First-principles data

* PtSc on amorphous Al2O3: DFT-r2SCAN (remark: a learned potential made the glass; this method failed a lab check: effective work function on HfO₂) effective work function (EWF) 3.70 eV
* Pd(001)/ZnTiO3(10−14) interface: r2SCAN+rVV10 (remark: this method failed a lab check: a work of adhesion's change between two substrates) work of separation 1.26 J m-2, work of adhesion (limited to the metal's work of cohesion) 1.26 J m-2, equilibrium wetting angle θeq 114 °
* P63/mmc Ti(0001) on P-3m1 Nd2O2S(0001), fit 2: r2SCAN+rVV10 with HSE06 band edges (remark: this method failed a lab check: a barrier's change between two metals on one substrate; 4f levels left out) barrier height ΦBn 0.675 eV, barrier height ΦBp 3.22 eV
* Ag(111) grown on TlSbTe2(0001): r2SCAN+rVV10 (remark: this method failed a lab check: work of separation) work of separation 0.613 J m-2
* AlInN2(110) [wurtzite (10-10)]/Ba2NF(01-12): r2SCAN+rVV10 with HSE06 band edges valence band step from the substrate to the film -1.64 eV, conduction band step from the substrate to the film -0.965 eV
* hexagonal Co3Ni (space group No. 194): DFT-r2SCAN enthalpy of formation -0.02 eV/atom
* Fm-3m Pt(100) on P63/mmc VP(10-10): r2SCAN+rVV10 work of separation 4.18 J m-2, minimum interfacial distance 2.28 angstrom, contact potential 0.924 eV
* CuCrO2(01-12) grown on ZnSe(110): r2SCAN+rVV10 work of separation 0.561 J m-2, minimum interfacial distance 2.08 angstrom, interface dipole -0.347 eV
* Ta3Al2C(100) grown on cubic TaN(100): r2SCAN+rVV10 work of separation 3.88 J m-2, minimum interfacial distance 2.09 angstrom, contact potential 0.897 eV
* CaGa4O7 (space group C2/c), (201) surface: DFT-r2SCAN specific surface energy 1.20 J m-2
* Pca21 ZrO2(110) on C2/m SrBi2O4(100): r2SCAN+rVV10 with HSE06 band edges valence band step from the substrate to the film -0.399 eV, conduction band step from the substrate to the film 1.57 eV
* MgSe(100) grown on Li2Te(110), coincidence cell 3: r2SCAN+rVV10 work of separation 0.300 J m-2, minimum interfacial distance 2.89 angstrom, interface dipole 0.223 eV